Simulation summary

Within r2SCAN+rVV10, BaSbH (Imm2) is found to have a formation energy of -0.70 eV per atom.